Within DFT-PBEsol, LaScCo4Ni2C2 (I4/mmm) (remark: doubtful: the cell and its end members may not have kept one structure) is found to have an alloy formation enthalpy from the P4/mmm parent compounds ScCo2NiC and LaCo2NiC of 24.35 meV atom⁻¹.